Simulation summary

Al2SeS, sheet by r2SCAN+D4 → electron affinity (EA) 3.91 eV
rock-salt NaF, +2% biaxial strain in the (001) plane, other dimensions held by DFT (PBE) → strain energy Es 3.298 meV per atom, avg. in-plane stress (+ = tension) 1.957 GPa
MgZnSe2 (#160), -1.5% uniaxial strain along [0001] by HSE06@PBE → calculated direct band gap 2.603 eV
WVCN (#6), on the lattice of WNbCN by DFT (PBEsol) → average DOS within approximately ±0.2 eV of the Fermi level 0.734 states/eV per atom